Computed values

## monoclinic thallium scandium fluoride TlScF4 (C2/c, No. 15)
r2SCAN meta-GGA results
EFG Vzz (Tl): -8.78 ×10²¹ V/m²
Tl-site field-gradient asymmetry parameter: 0.68
EFG Vzz (Sc): -3.89 ×10²¹ V/m²
Sc-site field-gradient asymmetry parameter: 0.03
magnitude of the Sc quadrupole coupling constant: 20.7 MHz
position of the highest-frequency peak in the scandium NQR spectrum: 4.44 MHz

## tetragonal intermetallic ScCuIn5 (P4/mmm, No. 123)
r2SCAN meta-GGA results
magnitude of the Cu quadrupole coupling constant: 2.91 MHz
position of the highest-frequency peak in the copper NQR spectrum: 1.46 MHz

## monoclinic intermetallic La3Ni2Ga4 (C2/m, No. 12)
r2SCAN meta-GGA results
K0: 70 GPa

## tetragonal sodium barium titanium selenide Na2BaTiSe4 (I-42m, No. 121)
r2SCAN+rVV10 results
cell volume per atom: 28.5 A^3/atom

## C12H10Br2N2Zn (P-1)
HSE06 hybrid DFT results
computed direct band gap: 3.26 eV
computed electronic band gap Eg with SOC included: 3.25 eV

## PrPdHg (P-62m)
r2SCAN meta-GGA results
σ_abs/V for a small spherical nanoparticle in water at λ = 400–700 nm: 18 μm²/μm³
σ_abs/V for a small spherical nanoparticle in water at λ = 700–1350 nm: 6.9 μm²/μm³

## Ta2S (P4/nmm)
r2SCAN+rVV10 results
resistivity × MFP, worst axis: 30.8 ×10⁻¹⁶ Ω m²

## trigonal intermetallic Y2MgAg3 (P-3m1, No. 164)
r2SCAN meta-GGA results
σ_abs/V for a small spherical nanoparticle in water at λ = 400–700 nm: 32 μm²/μm³
σ_abs/V for a small spherical nanoparticle in water at λ = 700–1350 nm: 6.8 μm²/μm³

## NbPtGa (P-6m2)
r2SCAN meta-GGA results
bare plasma frequency ωpl: 3.00 eV
rms electron group velocity at EF: 3.02 ×10⁵ m/s
ρλ: 18.8 ×10⁻¹⁶ Ω m²
lowest Drude plasma frequency: 2.97 eV
highest plasma frequency ωp in any direction: 3.01 eV
resistivity × MFP along the best axis: 17.5 ×10⁻¹⁶ Ω m²

## orthorhombic intermetallic Ni5Ga2Al (Cmmm, No. 65)
r2SCAN meta-GGA results
width of the hyperbolic region: 0.00 eV
⟨ε2^inter⟩ (800–2500 nm): 47

## cubic intermetallic Sr3Ni4In4 (I-43m, No. 217)
r2SCAN meta-GGA results
optical dielectric constant (real part, 633 nm): -3.2
Im(ε) at 633 nm: 15

## cubic intermetallic Y7In (Fm-3m, No. 225)
r2SCAN meta-GGA results
cell volume per atom: 31.5 A^3/atom

## K2La2SnS6 (C2/m)
r2SCAN+SOC results
r²SCAN energy gap with spin-orbit interaction: 1.82 eV

## monoclinic Cl3 Nb1 Se1 (P2/c, No. 13)
r2SCAN+rVV10 results
average Bader charge of Nb: 1.91 e
average Bader charge of Se: -0.19 e
average Bader charge of Cl: -0.57 e

## triclinic Cu2C4N2H4SI2 (P-1, No. 2)
r2SCAN+rVV10 results
H 1s orbital occupancy per atom: 0.6
occupied H 1s band centre relative to the VBM: -7.83 eV
S 3p orbital occupancy per atom: 4.4
occupied S 3p band centre relative to the VBM: -3.71 eV
I 5p orbital occupancy per atom: 5.5
occupied I 5p band centre relative to the VBM: -2.47 eV

## monoclinic Br1 C1 Cl4 Y4 (C2/m, No. 12)
r2SCAN+rVV10 results
E_form: -1.98 eV/atom

## Sr2CaReO6 (P21/c)
r2SCAN meta-GGA results
EFG Vzz (Sr): -4.53 ×10²¹ V/m²
Sr-site field-gradient asymmetry parameter: 0.37
magnitude of the Sr quadrupole coupling constant: 33.4 MHz
position of the highest-frequency peak in the strontium NQR spectrum: 5.50 MHz
EFG Vzz (Ca): 0.92 ×10²¹ V/m²
Ca-site field-gradient asymmetry parameter: 0.58

## trigonal intermetallic Mg2ZrRh3 (P-3m1, No. 164)
r2SCAN meta-GGA results
remark: metallic, and in good metals electrons carry most of the heat
Pugh's ductility index (B/G): 2.14
longitudinal sound velocity: 5.51 km/s
vt: 2.95 km/s
average elastic wave velocity vm: 3.30 km/s
Debye temperature: 392 K
minimum lattice thermal conductivity: 1.0 W/m·K

## tetragonal yttrium actinium cobalt boride YAcCo4B4 (P4/mmm, No. 123)
r2SCAN meta-GGA results
E_form: -0.44 eV/atom

## YMgInAl (Pmmm)
r2SCAN meta-GGA results
EFG Vzz (In): 10.8 ×10²¹ V/m²
In-site field-gradient asymmetry parameter: 0.78
magnitude of the In quadrupole coupling constant: 203 MHz
position of the highest-frequency peak in the indium NQR spectrum: 32.0 MHz
EFG Vzz (Al): 2.36 ×10²¹ V/m²
Al-site field-gradient asymmetry parameter: 0.83

## orthorhombic barium copper scandium sulfide BaCuScS3 (Cmcm, No. 63)
r2SCAN shifted to the HSE06 gap results
long-wavelength index of refraction: 2.54
optical permittivity ε_opt: 6.47
RI at 589 nm: 2.77
long-wavelength Δn: 0.141
Δn(589 nm): 0.192
photon energy at which the direct absorption coefficient reaches 1 μm⁻¹: 2.46 eV

## epsilon-Cu3Sn (Pmmn, No. 59)
r2SCAN meta-GGA results
bare intraband plasma frequency ħω_p: 7.49 eV
lowest unscreened intraband plasma energy over electric-field directions: 7.29 eV
lowest-energy plasmon: 14.43 eV
solar energy absorption of an opaque layer: 30 %
T_vis of a 10 nm film: 21 %
width of the hyperbolic region: 0.00 eV

## Ti6Ir5Ga (C2/m)
r2SCAN meta-GGA results
density of states at the Fermi level: 0.25 per eV per atom

## orthorhombic cesium erbium cadmium selenide CsErCdSe3 (Cmcm, No. 63)
r2SCAN+rVV10 results
electron m* (∥ a): 0.26 m0
c-axis electron effective mass: 0.98 m0
electron effective mass along b: 1.2 m0